First-principles data

PBE+D3(BJ) predicts that Sb2Te3 (R-3m, #166) (-3% (0001) biaxial strain) has a lowest q = 0 optical phonon frequency ν_opt (minus sign if imaginary) of 51.61 cm^-1.
PET-OMAD-S (machine-learned potential) predicts that SrCaPt3O8 (R3m, #160) (uniaxial [11-20] strain of -2.4%) has a volume of 13 Å3/atom.